First-principles data

gas-phase reaction MoO2H2 → MoO2H + H / ωB97M-V//PBE0-D3(BJ) (remark: not checked against measurements) / bond dissociation enthalpy at 298 K: 294.9 kJ/mol / reaction Gibbs free energy at 298 K and 1 bar: 258 kJ/mol / reaction Gibbs free energy at 500 K and 1 bar: 233 kJ/mol / reaction Gibbs free energy at 700 K and 1 bar: 206 kJ/mol